crystal	space group	system	theory	result	measured
TlLiHgTe2	I-4m2	-	HSE06	computed minimum direct band gap 1.683 eV; hole effective mass (harmonic mean over directions) 0.337 m₀	-
alpha-Cl6W	-	at 4.5 GPa	vdW-DF-C09	computed minimum direct band gap 1.153 eV	-
trigonal S7SnY4	P-3m1	at 1 GPa	HSE06	computed minimum direct band gap 2.062 eV	-
hexagonal CHCl3	P63	at 8 GPa	LDA	computed minimum direct band gap 4.578 eV	-
monoclinic C4H3FeO4P	Cc	-	r2SCAN+rVV10	computed minimum direct band gap 3.727 eV	-
monoclinic AsGaInP	Cm	+1% uniaxial strain along [001]	r²SCAN	computed minimum direct band gap 0.484 eV	-
orthorhombic ordered W0.5Mo0.5O2	Amm2	-	DD-RSH-CAM	computed minimum direct band gap 2.346 eV	-
InN	F-43m	+2.25% shear strain between [110] and [001]	HSE06	computed minimum direct band gap 0.488 eV; total energy per atom referenced to zero strain 2.509 meV per atom; stress in shear 2.222 GPa	unstrained InN (zincblende, F-43m): band gap = 0.61 eV (direct)